clean Ir(111), C atom (in CO; bonded to O, and to Ir of the surface) of the adsorbed product of the step W(CO)6 → W(CO)5* + CO*, surface coverage 0.98 nm⁻²; RPBE ΔSCF on r2SCAN+rVV10 geometries (remark: its lab check passed, but had no case like this; the product may have lower forms); BE(C 1s) relative to the Fermi edge with single-line experimental calibration 285.93 eV
TaB2 (P6/mmm), C trapped at a vacancy of B, C next to 3 B; RPBE on rescaled r2SCAN geometries (remark: not checked against measurements; the real crystal is probably full of vacancies, unlike this ideal one); vacancy trapping energy of interstitial carbon neglecting zero-point energy (positive when trapping is favorable) 2.10 eV; energy released when the vacancy captures an interstitial C atom (positive if exothermic, with r²SCAN zero-point correction) 2.15 eV
non-crystalline Ga-Zn oxide of metal composition Ga:Zn = 2:1, O atom (bonded to 2 Ga and 1 Zn; 2.48 Å from the defect) at an O vacancy holding two H (charge +2; as one H on metal and a hydroxyl; the missing O was bonded to 2 Ga and 1 Zn; nearest metals Ga at 1.7 Å, Zn at 2.0 Å, Ga at 2.5 Å, Zn at 2.9 Å and Ga at 3.1 Å); r²SCAN (remark: not checked against measurements; a learned potential made the glass; includes a lasting rearrangement of the glass; without the cell's charged background, about 0.2 eV higher per unit of positive charge; with the core hole its sign may differ); O 1s BE shift (initial state only) vs. mean O BE of the defect-free film -0.13 eV; initial-state O 1s core-level shift (CLS) from the same atom's binding energy in the pristine structure 0.05 eV
monoclinic zirconium(IV) oxide, zirconium-site calcium complexed with zirconium-site silicon, charge -1, spin 1/2, about C1 symmetry, nucleus: O with 3 Zr at 2.03 to 2.14 Å, 2.73 Å from the atom with the most spin; HSE06 (remark: this charge is never the stable one); p-projected spin magnetization within the atom's PAW sphere 0.023 electrons
gallium monoarsenide, gallium on the arsenic site complexed with an arsenic vacancy defect, charge 0, spin 1/2, about C1 symmetry, nucleus: Ga with 3 As at 2.50 to 2.63 Å and 1 Ga at 2.80 Å, 5.2 Å from the atom with the most spin; DD-PBE0 on HSE06 geometries (remark: the isotropic part lacks core polarization); A_iso(⁶⁹Ga) -41.4 MHz; b(⁶⁹Ga) (axial hf term, A∥ = a + 2b) -0.90 MHz
baddeleyite-type hafnium(IV) oxide, hafnium-site tungsten complexed with a hydrogen interstitial, spin-polarized, total moment 0 μB at charge state +3 and 1 μB at charge state +2; HSE06 (remark: the pair isn't bound at some charges; such values missed their lab check); Franck–Condon relaxation energy in charge state +3 after a vertical transition from charge state +2 0.90 eV; dimensionless Huang–Rhys coupling constant S for the defect relaxing in charge state +3 from its charge +2 geometry 17; effective phonon energy at charge +3, +3/+2 configuration coordinate 47 meV; Franck–Condon relaxation energy in charge state +2 after a vertical transition from charge state +3 0.94 eV; dimensionless Huang–Rhys coupling constant S for the defect relaxing in charge state +2 from its charge +3 geometry 17; effective phonon energy at charge +2, +3/+2 configuration coordinate 46 meV
non-crystalline In-Zn oxide of metal composition In:Zn = 1:1, O atom (bonded to 1 In and 2 Zn; 3.74 Å from the defect) at an O vacancy (charge 0; the missing O was bonded to 1 In and 2 Zn; nearest metals Zn at 1.4 Å, Zn at 1.7 Å, In at 1.9 Å, Zn at 3.4 Å and Zn at 3.5 Å); HSE06 on r2SCAN geometries (remark: such values missed their lab check; a learned potential made the glass); ¹⁷O C_Q 5.10 MHz
In-Ga-Zn oxide (amorphous, 1:1:2 metal atomic ratio), Ga atom (bonded to 4 O; 2.55 Å from the defect) at interstitial H (charge -1; as H on metal; nearest metals Zn at 1.6 Å, In at 1.9 Å, Ga at 2.5 Å, Ga at 3.0 Å and Ga at 3.4 Å); LAK on r2SCAN geometries (remark: such values missed their lab check; a learned potential made the glass; usually not the lowest form at this charge; includes a lasting rearrangement of the glass); ⁷¹Ga quadrupolar coupling constant C_Q -13.3 MHz
4H-carborundum, silicon-site rhodium, 4H polytype, charge -2, spin 3/2, on the hexagonal site of Si, about C3v symmetry, nucleus: Si with 4 C at 1.83 to 1.90 Å, 3.08 Å from the atom with the most spin, mean of 3 alike; DD-PBE0 on HSE06 geometries (remark: the isotropic part lacks core polarization); isotropic part of the ²⁹Si hyperfine tensor -3.55 MHz; A_dip(²⁹Si) (A∥ = A_iso + 2A_dip) 0.18 MHz
*CH3CH2OH → *CH3CH2O + *H on PF3*-precovered Ru(0001), 2.9 PF3* nm⁻², slab area 1.02 × 10⁻¹⁴ cm² per cell; RPBE//rev-vdW-DF2 (remark: any barrier to entering the layer is left out); transition-state energy relative to the gas-phase reactant 0.88 eV
In-Ga-Zn oxide (amorphous, 2:3:1 metal atomic ratio), In atom (bonded to 5 O; to 6 O without the defect; 1.97 Å from the defect) at an O vacancy (charge +2; the missing O was bonded to 1 In and 2 Ga; nearest metals In at 2.0 Å, Ga at 2.3 Å, Ga at 2.5 Å, Ga at 3.5 Å and Ga at 3.7 Å); HSE06 on r2SCAN geometries (remark: such values missed their lab check, which had only other elements; a learned potential made the glass; includes a lasting rearrangement of the glass); ¹¹⁵In NQCC (C_Q) 171 MHz
N dangling bond (backed by two Si) near the interface of Si3N4 on GaN(1-100), at a depth of 1.5 Å in amorphous Si3N4 from interface 1; HSE06 (remark: one site in one model; this method missed its lab check; includes rebonding); configuration-coordinate difference ΔQ between the +1 and 0 charge states 5.4 amu^½ Å
bare Rh(111), band of the Mo-O stretch of O bonded to Mo and Rh (one mode per cell) at the reacting site after the step MoO2Cl* → MoO2* + Cl* (earlier: MoO2Cl2 dissociates at its bond to Cl), 1.0 nm² cell; r2SCAN+rVV10 (remark: not checked against measurements; the product may have lower forms); I_IR per cell (E ⊥ surface) 0.1 km/mol
α-cristobalite SiO2(101) with 4.9 Q³ silanols/nm², O atom (in C9H24N3O3Zr; bonded to 2 O) of the adsorbed product of the step O-Zr(NEtMe)3* + O3 → O-Zr(NEtMe)2(NMeCHMe-OOOH)* (earlier: Zr(NEtMe)4 binds at O-H and loses NEtMe as HNEtMe), surface coverage 0.61 nm⁻²; r2SCAN ΔSCF on r2SCAN+rVV10 geometries (remark: not checked against measurements; the product may have lower forms); initial-state part of the O 1s shift (relative to O bonded to 2 O in gaseous O3) -4.40 eV
gas-phase ligand exchange Cu(acac)2 + Al(CH3)3 → Cu(acac)(CH3) + Al(acac)(CH3)2, acac: acetylacetonate; transition-state theory with Eckart tunneling on PBE0-D3(BJ)//ωB97X-D3(BJ) (remark: not checked against measurements; overstated, as the saddle lies below the reactants); log10(k_∞/cm³ molecule⁻¹ s⁻¹) at 100 °C -16.8; log10(k_∞/cm³ molecule⁻¹ s⁻¹) at 200 °C -16.6; log10(k_∞/cm³ molecule⁻¹ s⁻¹) at 300 °C -16.4; log10(k_∞/cm³ molecule⁻¹ s⁻¹) at 400 °C -16.2
gas-phase proton-transfer reaction AlH(CH3)2 + H2 → AlH2(CH3) + CH4; PW6B95-D3(BJ)//ωB97X-D3(BJ); 298 K reaction enthalpy -14.6 kJ/mol
reaction Ni(CH2CHCH2)(Cp)* → Ni(cyclo[CCHCHCHCH])(CH2CHCH2)* + H* on Si-terminated NiSi2(111) precovered with 15.6 Ni per nm², slab area 1.15 × 10⁻¹⁴ cm² per cell; optB88-vdW//rev-vdW-DF2 (remark: the same calculation in rev-vdW-DF2 missed its lab check on clean surfaces' barriers; it binds differently on the clean surface); coverage-induced shift of the transition-state energy from its clean-surface value, both relative to the gas phase -0.45 eV
interstitial H in amorphous Ga-Sn-Zn-O with an Ga:Sn:Zn atomic ratio of 1:2:4, mean of the values at the individual sites; r²SCAN (remark: a learned potential made the glass; not checked against measurements; the RPA puts such levels lower in energy); (1-/1+) transition level below the conduction band -0.58 eV; +1/-1 defect level depth below the conduction band edge (positive = below E_C), after any hop to a lower-energy site in each charge state -0.58 eV; depth of the (+1/-1) level below the conduction band edge with only the hydride included in charge state -1 -1.06 eV
beta-Ga2O3 (C2/m), Li on Ga's site next to a vacancy of O, charge +1, spin 1/2, on the Ga site with 4 O at a mean 1.84 Å and the O site with 3 Ga at a mean 1.91 Å, about C1 symmetry, nucleus: O with 1 Li at 1.87 Å and 2 Ga at 1.89 to 2.03 Å, with the most spin; r2SCAN on HSE06 geometries; ¹⁷O nuclear quadrupole coupling e²Qq/h -10.7 MHz; Voronoi spin population of the atom 0.739 electrons
hexagonal niobium(III) nitride (P-6m2), Bi solute, chemical potentials bounded by the elemental phases or spontaneous vacancy formation, competing compounds not considered; RPBE on r2SCAN geometries (remark: the same calculation in r2SCAN missed its lab check); activation energy for Nb-vacancy-mediated diffusion at equilibrium under Nb-rich conditions, referenced to the most stable site 5.44 eV; equilibrium activation energy for diffusion by the Nb vacancy mechanism, relative to its most stable site (N-rich limit) 3.53 eV
amorphous In-Ga oxide (In:Ga = 1:5), Ga atom (bonded to 4 O; to 5 O without the defect; 3.69 Å from the defect) at an O vacancy (charge +2; the missing O was bonded to 1 In and 2 Ga; nearest metals Ga at 2.5 Å, In at 2.7 Å, In at 3.4 Å, Ga at 3.6 Å and Ga at 3.7 Å); LAK on r2SCAN geometries (remark: such values missed their lab check; a learned potential made the glass; includes a lasting rearrangement of the glass); ⁷¹Ga quadrupolar coupling constant C_Q -26.5 MHz
hydroxylated wurtzite ZnO(0001) (5.6 bridging OH/nm²), surface Zn atom (bonded to 4 O; 1.3 Å below the adsorbate-free surface's top heavy atom; Zn-O 1.97 to 2.08 Å; one of 2 alike) beside reacted SiH4 (split into SiH3 (on O) and H (on Zn)), surface coverage 0.92 nm⁻²; r2SCAN ΔSCF on r2SCAN+rVV10 geometries (remark: its lab check passed, but had no case like this; the slab has an unscreened polarization field; the slab's own field lowers the top's lines by roughly 0.2 eV against the substrate's; its calibration, in a metal, may not carry over; other products may be lower); Zn 2p3/2 BE (vs. E_vac of the adsorbate-free surface, one-point calibration to experiment) 1024.67 eV
α-quartz germanium(IV) oxide (P3121), germanium-site magnesium, charge +2, spin 2, about C1 symmetry, nucleus: O with 2 Ge at 1.72 to 1.75 Å, 4.94 Å from the atom with the most spin; r2SCAN on HSE06 geometries (remark: a lower, rearranged state exists; the ground state is unsure); ¹⁷O nuclear quadrupole coupling e²Qq/h -7.62 MHz; Voronoi spin population of the atom 0.076 electrons
rutile (titanium(IV) oxide), titanium-site palladium, charge -1, spin 1/2, about D2h symmetry, nucleus: O with 2 Ti at 1.86 to 1.87 Å and 1 Pd at 2.11 Å, 2.11 Å from the atom with the most spin, mean of 2 alike; HSE06; principal component of A(¹⁷O) with the smallest absolute value -84.6 MHz; ¹⁷O HFC principal value A_ii (second largest in magnitude) -84.9 MHz; ¹⁷O principal hyperfine coupling constant (largest in magnitude) -115 MHz; core-polarization contribution to the ¹⁷O isotropic hyperfine coupling constant 7.25 MHz
amorphous Si3N4 slab bearing 4.3 NH2 and 4.3 NH per square nanometer of surface, etch step (*N)3Si(NH2) + HCl(g) → (*N)3SiCl + NH3(g) (HCl replacing NH2), reaction site: Si, initial bonds to N: 1.72, 1.75, 1.77 and 1.77 Å, bond broken: 1.72 Å, cell area: 1.16 nm²; HSE06-D3(BJ)//r2SCAN+rVV10 with a ωB97M-V cluster correction (remark: not checked against measurements; a proton is already shared or passed in the adsorbed state; one patch of a glass that a learned potential made; one site of one small amorphous model; the surface is metastable, as it has a lower form); E_ads of the reactant (negative if bound) -1.28 eV
interstitial O near the a-Al2O3/a-InGaZnO4 interface, 4.1 Å into the amorphous InGaZnO4 from interface 2, bonded to 1 Ga + 1 O + 1 Zn at charge 0, bonded to 1 Al + 2 In + 1 Zn at charge -2; TASK (remark: one site in one model; a metastable level in HSE06; not converged with the cell's size; its depth differs with its charge; the same calculation in HSE06 missed its lab check); ε(0/-1) − E_VBM, a-InGaZnO4 0.44 eV
non-crystalline In-Ga oxide of metal composition In:Ga = 1:1, O atom (neighbours Ga at 1.89 Å (which has 4 O), Ga at 2.15 Å (5 O), In at 2.22 Å (5 O), In at 2.38 Å (4 O); 2.68 Å from the defect) at interstitial H (charge -1; as H on metal; nearest metals Ga at 1.7 Å, In at 1.8 Å, Ga at 2.7 Å, In at 3.1 Å and Ga at 3.3 Å); HSE06 ΔSCF on r2SCAN geometries (remark: not checked against measurements; a learned potential made the glass; usually not the lowest form at this charge; includes a lasting rearrangement of the glass; without the cell's charged background, about 0.2 eV higher per unit of positive charge); O 1s core-level shift (CLS) from the mean O binding energy in the pristine film 0.52 eV
bare Al(111), reaction W(CO)5* → W(CO)4* + CO* (further dissociation; following W(CO)6 → W(CO)5* + CO*; the grafted W is bonded to three Al of the surface), 1.10 nm² cell; transition-state theory on r2SCAN+rVV10 (remark: not checked against measurements); common logarithm of the reaction rate constant over the barrier (s⁻¹) at T = 100 °C 5.7; common logarithm of the reaction rate constant over the barrier (s⁻¹) at T = 200 °C 7.3; common logarithm of the reaction rate constant over the barrier (s⁻¹) at T = 300 °C 8.3; common logarithm of the reaction rate constant over the barrier (s⁻¹) at T = 400 °C 9.0
gold, sulfur substitutional; RPBE (remark: the same calculation in PBEsol missed its lab check); relaxation volume 3.3 Å^3; formation energy sensitivity to equibiaxial tensile strain in the (111) plane, ∂E_form/∂ε -14 meV/%; strain derivative of the defect formation energy for uniaxial stress along [100] (tensile strain positive), minimum over defect orientations -2 meV/%; highest slope of formation energy vs. tensile strain among defect orientations, uniaxial stress along [100] -1 meV/%
freestanding (110)-oriented rutile TiO2 (P42/mnm) film 6 cation layers thick, 2×1, bare, 1 Ce for Ti per cell (38 Å²), dopants in the cation layer just beneath the outermost one; LDA on r2SCAN+rVV10 geometries (remark: not checked against measurements); solution energy (taking up fluorite CeO2 and giving off rutile TiO2) 1.841 eV per Ce; doping-induced shift of the dopant-side vacuum level relative to the far-side vacuum level 0.38 eV
hydroxylated α-Al2O3(0001) slab bearing 15.3 bridging OH per square nanometer of surface, band of the torsion of CH3 bonded to Si (mixed with the skeletal bend at OH bonded to two Al; 3 modes per cell) at the reacting site before the step O-SiMe3* + ZnEt2 → O-ZnEt* + SiMe3Et (earlier: SiMe3(NMe2) binds at O-H and loses NMe2 as HNMe2), computational cell 1.4 nm² in area; r2SCAN+rVV10 (remark: less sure, as it couples to atoms that were held); contribution of the assigned motion to the band 52 %
transition state of the gas-phase reaction HfCp2Cl2 + cyclo[CH2SiH2CH2SiH2] → Hf(CH2SiH2CH2SiH2(cyclo[CHCHCHCHCH]))CpCl2, singlet path; second reactant: a molecular model of a carbosilane ring of two Si; surface modeled: a low-k organosilicate; ωB97X-D3(BJ) (remark: another of the model's groups binds in the highest saddle, which may lie too low); Mayer bond order of the extra hafnium–silicon bond connecting the two reactant fragments 0.31; carbon–silicon interatomic distance for the additional bond joining the reactants 2.39 angstrom; Mayer bond order of the extra carbon–silicon bond connecting the two reactant fragments 0.30; sum of Hirshfeld atomic charges Σq over the fragment from reactant 1 -0.01 e